Simulation summary

[MACE-MPA-0 (machine-learned potential)] CrMnY2O6 in P-6m2: lowest optical phonon at the zone centre (negative if imaginary) = 73.01 cm⁻¹